[PBE+D3(BJ)] BiSb3Te6 (space group Cm), +2.4% biaxial strain in the (100) plane, other dimensions held: avg. NN distance r_NN = 3.064 Å, shortest Bi–neighbor distance in the first coordination shell = 3.101 Å, largest Bi–ligand distance in the first coordination shell = 3.237 Å
[PBEsol] GeSi2C3 (space group P3m1), on the lattice of PbSi2C3: avg. NN distance r_NN = 2.002 Å, Ge-site bond length averaged over the 4 nearest neighbours = 2.060 Å
[PBEsol] Al6Se7 (space group P21/m), on the lattice of In6Se7: avg. NN distance r_NN = 2.511 Å, mean radius of the first coordination shell around the aluminum site = 2.837 Å
[PBEsol] alpha-quartz GeO2 (remark: doubtful): avg. NN distance r_NN = 1.769 Å
[r2SCAN] SbBa3 (space group Fm-3m) (remark: doubtful): avg. NN distance r_NN = 3.761 Å, lattice parameter a = 8.686 Å, Ba-site bond length averaged over the 8 nearest neighbours = 3.761 Å
[PBEsol] SnO, 2D sheet, +4% uniaxial strain along a shortest lattice vector: avg. NN distance r_NN = 2.208 Å, thickness excluding van der Waals radii = 2.353 Å, shortest O–neighbor distance in the first coordination shell = 2.208 Å, largest O–ligand distance in the first coordination shell = 2.248 Å, in-plane strain perpendicular to the loading direction = -4.241 %
[PBE] InSe, 2D sheet, -0.8% uniaxial strain in its plane, at right angles to a shortest lattice vector: avg. NN distance r_NN = 2.677 Å, thickness excluding van der Waals radii = 5.388 Å, shortest Se–neighbor distance in the first coordination shell = 2.677 Å, largest Se–ligand distance in the first coordination shell = 2.682 Å, in-plane strain perpendicular to the loading direction = 0.227 %
[PBEsol] Pd2AgGe (space group Fm-3m), on the lattice of LiPd2Ge: avg. NN distance r_NN = 2.598 Å, Ag-site bond length averaged over the 8 nearest neighbours = 2.598 Å
[PBEsol] BiAlSc2O6 (space group R3), +2% biaxial strain in the (0001) plane, other dimensions held: avg. NN distance r_NN = 2.037 Å, shortest Bi–neighbor distance in the first coordination shell = 2.349 Å, largest Bi–ligand distance in the first coordination shell = 2.458 Å
[PBE] TiVC2 (space group R-3m), +3.38% shear strain between [1-100] and [0001]: avg. NN distance r_NN = 2.074 Å, shortest Ti–neighbor distance in the first coordination shell = 2.113 Å, largest Ti–ligand distance in the first coordination shell = 2.164 Å
[rev-vdW-DF2] Sn5C4Ge (space group R3m), +1.5% biaxial strain in the (0001) plane, other dimensions held: avg. NN distance r_NN = 2.259 Å, shortest Ge–neighbor distance in the first coordination shell = 2.552 Å, largest Ge–ligand distance in the first coordination shell = 2.702 Å
[PBEsol] InCl, sheet: avg. NN distance r_NN = 2.805 Å, thickness excluding van der Waals radii = 3.446 Å, lattice parameter a = 4.272 Å, Cl-site bond length averaged over the 5 nearest neighbours = 3.031 Å
[rev-vdW-DF2] CdSiSe2 (space group P-6m2), -3% uniaxial strain along [0001], other dimensions held: avg. NN distance r_NN = 2.508 Å, shortest Cd–neighbor distance in the first coordination shell = 2.685 Å, largest Cd–ligand distance in the first coordination shell = 2.730 Å
[r2SCAN] ordered Ge0.25Si0.75O2 (space group P3), -1.5% biaxial strain in the (0001) plane, other dimensions held: avg. NN distance r_NN = 1.616 Å, shortest O–neighbor distance in the first coordination shell = 1.599 Å, largest O–ligand distance in the first coordination shell = 1.732 Å
[PBEsol] NiMoP2 (space group P-3m1), on the lattice of CrNiP2: avg. NN distance r_NN = 2.247 Å, Mo-site bond length averaged over the 6 nearest neighbours = 2.413 Å
[r2SCAN+D3(BJ)] Ge2Si5C5 (space group Cm), +2.25% shear strain between [010] and [100]: avg. NN distance r_NN = 1.827 Å, shortest Ge–neighbor distance in the first coordination shell = 1.896 Å, largest Ge–ligand distance in the first coordination shell = 2.967 Å
[PBE] ordered CdSn0.5Si0.5N2 (space group Pc), +1.5% shear strain between [010] and [001]: avg. NN distance r_NN = 1.964 Å, shortest Cd–neighbor distance in the first coordination shell = 2.239 Å, largest Cd–ligand distance in the first coordination shell = 2.401 Å
[PBE] SnGeSe2 (space group R-3m), +5.4% shear strain between [11-20] and [1-100]: avg. NN distance r_NN = 2.848 Å, shortest Sn–neighbor distance in the first coordination shell = 2.956 Å, largest Sn–ligand distance in the first coordination shell = 3.041 Å
[PBE+D3(BJ)] ordered TiS1.5Se0.5 (space group P3m1), on the lattice of Hf2S3Se: avg. NN distance r_NN = 2.491 Å, Ti-site bond length averaged over the 6 nearest neighbours = 2.506 Å
[PBEsol] ordered Sn0.75Ge0.25S0.25Se1.75, 2D sheet, +2% biaxial strain in its plane: avg. NN distance r_NN = 2.629 Å, thickness excluding van der Waals radii = 3.243 Å, shortest S–neighbor distance in the first coordination shell = 2.425 Å, largest S–ligand distance in the first coordination shell = 2.618 Å
[PBE] inverse spinel SnMg2O4 (space group Imma), +3% shear strain between [010] and [001]: avg. NN distance r_NN = 2.036 Å, shortest O–neighbor distance in the first coordination shell = 1.996 Å, largest O–ligand distance in the first coordination shell = 2.142 Å
[PBEsol] ordered GaP0.5Sb0.5 (space group P-4m2), on the lattice of Ga2AsSb: avg. NN distance r_NN = 2.512 Å, P-site bond length averaged over the 4 nearest neighbours = 2.468 Å
[r2SCAN] NbW2CN2 (space group Pm), on the lattice of Ta2NbCN2: avg. NN distance r_NN = 2.068 Å, mean radius of the first coordination shell around the tungsten site = 2.120 Å
[PBEsol] Ru3CrSi4 (space group R3), on the lattice of CrCo3Si4: avg. NN distance r_NN = 2.280 Å, Ru-site bond length averaged over the 13 nearest neighbours = 2.545 Å